First-principles data

Within r2SCANh, TlFeS₂ (space group No. 119) is found to have a band gap calculated with the r2SCANh hybrid functional of 1.57 eV and a difference between the direct and fundamental band gaps (r2SCANh) of 0.42 eV.
AuCrS₂ (space group No. 166) was studied in r2SCANh, where its band gap calculated with the r2SCANh hybrid functional equals 1.82 eV and its difference between the direct and fundamental band gaps (r2SCANh) equals 0.73 eV.
Within r2SCANh, LiBa2Fe2N3 (space group C2/c) is found to have a band gap calculated with the r2SCANh hybrid functional of 1.40 eV and a difference between the direct and fundamental band gaps (r2SCANh) of 0.09 eV.
Within r2SCANh, LuCrSeS (space group No. 8) is found to have a band gap calculated with the r2SCANh hybrid functional of 1.20 eV and a difference between the direct and fundamental band gaps (r2SCANh) of 0.26 eV.
AuCrSeS (space group No. 160) was studied in r2SCANh, where its band gap calculated with the r2SCANh hybrid functional equals 1.47 eV and its difference between the direct and fundamental band gaps (r2SCANh) equals 0.79 eV.
LiCaFeN₂ (space group No. 12) was studied in r2SCANh, where its band gap calculated with the r2SCANh hybrid functional equals 1.77 eV and its difference between the direct and fundamental band gaps (r2SCANh) equals 0.08 eV.
Within r2SCANh, chromium oxybromide (CrOBr) (space group No. 59) is found to have a band gap calculated with the r2SCANh hybrid functional of 2.43 eV and a difference between the direct and fundamental band gaps (r2SCANh) of 0.28 eV.
NiCr₂Se₃S (space group No. 8) was studied in r2SCANh, where its band gap calculated with the r2SCANh hybrid functional equals 1.09 eV and its difference between the direct and fundamental band gaps (r2SCANh) equals 0.00 eV.
PbNi(CN)₄ (space group No. 13) was studied in r2SCANh, where its band gap calculated with the r2SCANh hybrid functional equals 3.08 eV.